Computed values

| compound | method | remark | result |
|---|---|---|---|
| Ta(110) on SrF2(111) (fluorite structure) | r2SCAN+rVV10 | this method failed a lab check: a work of adhesion's change between two substrates | W_sep 0.60 J/m^2; work of adhesion (lesser of the work of separation and twice the metal surface energy) 0.60 J/m^2; Young–Dupré contact angle 142 degrees |
| In0.1875Al0.8125P/GaP on GaP(110) | HSE06 + SOC | - | conduction band offset Ec(GaP) − Ec(In0.1875Al0.8125P) 0.558 eV; valence band offset Ev(In0.1875Al0.8125P) − Ev(GaP) -0.315 eV; calculated bandgap of In0.1875Al0.8125P 1.975 eV; calculated bandgap of GaP 2.218 eV |